DFT results

K3GaSiO5 (Pna21) was studied in DFT-HSE06, where its calculated band-gap energy equals 5.09 eV.